Computed values

tetragonal Lu1 Mn2 Si2 (I4/mmm); DFT (r2SCAN); L* (CIELAB colour) 75; a* value 3; b* 1; CIELAB chroma 3
hexagonal Ba1 Bi1 Ga1 (P6_3mc); r²SCAN+rVV10; formation energy from the elements -0.7 eV atom⁻¹
monoclinic Na2 Pu1 Te3 (C2/m); r²SCAN+rVV10; electron density-of-states effective mass 7.0 m_e; effective density of states in the conduction band at room temperature 4.7e+20 cm⁻³; energy distance to the next-lowest conduction band with the same spin orientation 0.00 eV; valence-band hole effective mass 4.2 m_e; density of states effective mass of holes 6.1 m_e; 300 K effective density of valence-band states NV 3.8e+20 cm⁻³
rhombohedral Ca3UO6 (tricalcium uranate) (R-3); hybrid DFT (HSE06); theoretical direct band gap 4.16 eV; theoretical band gap including spin-orbit coupling 3.80 eV; theoretical smallest direct gap including spin–orbit coupling (SOC) 3.80 eV
PrP5 (P21/m); DFT (r2SCAN); energy offset between the first and second valence bands 0.20 eV
LiSrSeCl (R-3m); r²SCAN+rVV10 shifted to the HSE06 gap; RI at 589 nm (polarization ⊥ c) 2.01; c-axis refractive index at 589 nm 1.98
orthorhombic Sm2O2(CO3) (samarium dioxycarbonate) (Cmcm); DFT (r2SCAN); distance between the nearest carbon and oxygen atoms 1.27 angstrom; distance between the nearest samarium and oxygen atoms 2.34 angstrom
Na2CaCdAs2 (Pmc21); DFT (r2SCAN); energy offset between the first and second valence bands 0.05 eV
cubic Cu1 F12 K4 Zn3 (Im-3m); hybrid DFT (HSE06); theoretical band gap 4.1 eV
PtCu2Ga2 (C2/m); DFT (r2SCAN); theoretical band gap including spin-orbit coupling 0.00 eV
tetragonal Ga2 La1 Sn1 (P4/mmm); DFT (r2SCAN); average Bader volume of La 22.2 Å3; average Bader volume of Ga 22.6 Å3; average Bader volume of Sn 28.0 Å3
monoclinic Al2 Na2 S1 Se3 (C2); r²SCAN+rVV10; Al 3p orbital occupancy per atom 1.7; Se 4p orbital occupancy per atom 4.8; occupied Se 4p band center relative to the valence band maximum -1.48 eV; S 3p orbital occupancy per atom 4.9; occupied S 3p band center relative to the valence band maximum -1.94 eV